First-principles data

wurtzite gallium nitride [P6_3mc], Mo on the Ga site, most favourable atomic arrangement for each defect charge
functional: DD-r2SCAN
remark: not checked against measurements
lowest principal value of the elastic dipole tensor for q = +3, EF = E_VBM (positive = expansive): 2.5 eV
second-largest principal value of the elastic dipole tensor Pij at q = +3 with the Fermi level at the valence band edge (positive sign for expansion): 13.9 eV
P1 in the +3 charge state for EF = Ev (elastic dipole principal values ordered P1 ≥ P2 ≥ P3, positive for dilatation of the crystal): 13.9 eV

4H-silicon carbide, O on the C site paired with a Si vacancy defect, most favourable atomic arrangement for each defect charge
functional: r2SCAN
remark: not checked against measurements
lowest principal value of the elastic dipole tensor for q = +1, EF = E_VBM (positive = expansive): -5.0 eV
second-largest principal value of the elastic dipole tensor Pij at q = +1 with the Fermi level at the valence band edge (positive sign for expansion): -1.7 eV
P1 in the +1 charge state for EF = Ev (elastic dipole principal values ordered P1 ≥ P2 ≥ P3, positive for dilatation of the crystal): 8.5 eV

diamond cubic silicon [Fd-3m], Ge-vacancy complex, in the lowest-lying minimum on its diffusion path
functional: PBEsol
remark: a rival form or path lies close; the same calculation in r2SCAN missed its lab check
algebraically smallest eigenvalue of Pij, the elastic dipole tensor, in the 0 charge state (positive if the crystal expands): -19.6 eV
median of the three elastic dipole tensor eigenvalues for the defect with charge 0 (positive when the crystal tends to expand): -19.0 eV
P1 in the 0 charge state (elastic dipole principal values ordered P1 ≥ P2 ≥ P3, positive for dilatation of the crystal): -2.1 eV

InGaZnO4 [P2/m], vacancy of Ga, with its cations ordered, in its lowest form at each charge
functional: DD-r2SCAN
remark: a doubtful state; the supercell may bias an open shell's anisotropy; not checked against measurements
algebraically smallest eigenvalue of Pij, the elastic dipole tensor, in the 0 charge state (positive if the crystal expands): 1.8 eV
median of the three elastic dipole tensor eigenvalues for the defect with charge 0 (positive when the crystal tends to expand): 9.2 eV
P1 in the 0 charge state (elastic dipole principal values ordered P1 ≥ P2 ≥ P3, positive for dilatation of the crystal): 9.9 eV

hcp Co [P63/mmc], Ag on Co's site next to a vacancy of Co, in the lowest form on its migration path
functional: RPBE
remark: a rival form or path lies close; this method missed its lab check
P_min, lowest principal value of the elastic dipole tensor Pij (P > 0 for expansion): 2.1 eV
intermediate principal elastic dipole component (sign convention: positive = expansive): 4.5 eV
largest eigenvalue of the defect force-dipole tensor (positive when the defect expands the lattice): 7.3 eV

β-Ga2O3 [C2/m], Ti on Ga's site next to interstitial O, in its lowest form at each charge
functional: r2SCAN
remark: not checked against measurements
lowest principal value of the elastic dipole tensor for q = -1, EF = E_VBM (positive = expansive): 10.1 eV
second-largest principal value of the elastic dipole tensor Pij at q = -1 with the Fermi level at the valence band edge (positive sign for expansion): 16.9 eV
P1 in the -1 charge state for EF = Ev (elastic dipole principal values ordered P1 ≥ P2 ≥ P3, positive for dilatation of the crystal): 16.9 eV

zinc-blende Si0.5Ge0.5, Ga on the Si site paired with a H interstitial defect, ordered alloy, lowest-energy configuration for each charge state
functional: r2SCAN
remark: not checked against measurements
algebraically smallest eigenvalue of Pij, the elastic dipole tensor, in the 0 charge state (positive if the crystal expands): 5.6 eV
median of the three elastic dipole tensor eigenvalues for the defect with charge 0 (positive when the crystal tends to expand): 5.6 eV
P1 in the 0 charge state (elastic dipole principal values ordered P1 ≥ P2 ≥ P3, positive for dilatation of the crystal): 8.6 eV

monoclinic zirconia, Ga interstitial defect, in the lowest-lying minimum on its diffusion path
functional: HSE06
remark: a rival form or path lies close; not checked against measurements
lowest principal value of the elastic dipole tensor for q = +3, EF = E_VBM (positive = expansive): 0.8 eV
second-largest principal value of the elastic dipole tensor Pij at q = +3 with the Fermi level at the valence band edge (positive sign for expansion): 14.6 eV
P1 in the +3 charge state for EF = Ev (elastic dipole principal values ordered P1 ≥ P2 ≥ P3, positive for dilatation of the crystal): 21.6 eV